DFT results

formula	symmetry	system	functional	linear thermal expansivity at room temperature by molecular dynamics using a universal machine-learned force field [10⁻⁶/K]
Mn2ThU7N16	Amm2	temperature: 1200	PET-OMat, by classical dynamics at 300 K	12.3
CaNb2O4	Cmm2	temperature: 1200	PET-MAD, by classical dynamics at 300 K	7.8
Au2In3	P63/mmc, no. 194	temperature: 1200	PET-MAD, by classical dynamics at 300 K	23.3
TiTaC2	I41/amd, no. 141	temperature: 1600	PET-MAD, by classical dynamics at 300 K	9.9